## Ba<sub>2</sub>ZnPtO<sub>6</sub> (space group #225)
DFT (r2SCAN) results
σ<sub>abs</sub>/V for a small spherical nanoparticle in water at λ = 400–700 nm: 8.5 μm²/μm³
σ<sub>abs</sub>/V for a small spherical nanoparticle in water at λ = 700–1350 nm: 8.5 μm²/μm³